{"compound": "Cu4ZnCdAl2Te8", "space_group": "Amm2, orthorhombic", "method": "HSE06", "remark": "doubtful: it includes the strain energy of another functional's geometry", "formation energy from the elements [eV atom⁻¹]": -0.4}
{"compound": "TaWN", "space_group": "P4/nmm, tetragonal", "method": "r2SCAN", "electronic DOS in a window of about ±0.4 eV centered on the Fermi energy [states/eV per atom]": 0.246}
{"compound": "Mg6MnGa2", "system": "thin film exposing the (10-10) face, thickness: approx. 14 Å, indexing: ordered cell, substitution: In for outermost Ga", "method": "LDA", "magnetic moment per atom [Bohr magnetons per atom]": 0.4}
{"compound": "Fe2PtPdNi2(1 1 0) surface", "space_group": "P4/mmm, tetragonal", "system": "3.7 Å slab", "method": "r2SCAN", "remark": "doubtful", "spin polarization near EF [%]": -50.28}
{"compound": "Ag3Sn4(0 0 1) surface", "space_group": "C2/m, monoclinic", "system": "16.6 Å slab", "method": "HSE06", "computed electronic band gap [eV]": 0.0}
{"compound": "ZrNbO4(1 1 0) surface", "space_group": "I41md, tetragonal", "system": "7.2 Å slab", "method": "LDA", "electronic DOS in a window of about ±0.2 eV centered on the Fermi energy [states/eV per atom]": 0.319}
{"compound": "LaRu2Zn2C", "space_group": "P4/mmm", "method": "r2SCAN", "electronic DOS in a window of about ±0.4 eV centered on the Fermi energy [states/eV per atom]": 0.452}
{"compound": "NbW3(1 1 0) surface", "space_group": "Fm-3m, cubic", "system": "4.5 Å slab", "method": "MS-PBEl", "work function φ [eV]": 4.3}